DFT results

- Ti2N (dititanium nitride) (space group #136), migration of the I interstitial, along the [001] axis of maximum diffusivity: r2SCAN+rVV10 + harmonic transition-state theory on rescaled r2SCAN geometries and vibrations (remark: not checked against measurements; the lowest interstitial has a host atom off its site, which may take a high barrier to reach; in the undisturbed crystal it would dissolve less, bind to vacancies more strongly and perhaps move faster; the small cell strains the interstitial, raising its energy; the small cell strains the saddle, raising its energy; one saddle of the network is mostly a move of host atoms, with an assumed prefactor; most of the impurity would be trapped at vacancies, so a measured diffusivity would be lower; reaching this path from the most stable site may cost more) common logarithm of the diffusion constant in m² s⁻¹ at 100 °C -14.9, common logarithm of the diffusion constant in m² s⁻¹ at 400 °C -11.7, common logarithm of the diffusion constant in m² s⁻¹ at 800 °C -10.2, apparent activation energy of the diffusion coefficient at 400 °C 0.53 eV, common logarithm of the diffusion frequency factor D₀ in m²/s at 400 °C -7.7
- W (tungsten) (space group #229), kink in the [1-11]-oriented step on the (110) surface, stepped and kinked (17 14 -5) surface, not reconstructed, inter-kink distance = 11.8 Å, terrace width = 9.2 Å, at the W site coordinated by 9 atoms within 3.28 Å: PBEsol outward relaxation perpendicular to the vicinal surface relative to the bulk-terminated position -0.13 Å, average bond length change relative to bulk -1.8 %, centre of gravity of the occupied d states referenced to the Fermi energy -2.41 eV